Calculated properties

- NaMnTeO6 [P-31c, No. 163]: r2SCAN meta-GGA mean atomic volume 12.5 Å³ per atom
- K2ThF6 [P-62m]: r2SCAN meta-GGA B/G ratio 2.27, longitudinal elastic wave velocity (vl) 4.00 km/s, transverse wave speed cT 2.11 km/s, mean sound velocity vm 2.36 km/s, TD 279 K, κph,min 0.73 W/(m·K)
- ScHfInAl [P4mm, No. 99]: r2SCAN meta-GGA interband ε2 at 3 eV 15, interband ε2 at 5 eV 11
- AgZnGaSe3 [Cm, No. 8]: r²SCAN+rVV10 modulus of rigidity 21.1 GPa, Young's modulus of elasticity 57.0 GPa, Poisson's ratio σ 0.35, D_calc 5.58 g/cm^3, bulk modulus B 62.5 GPa, universal elastic anisotropy index 0.98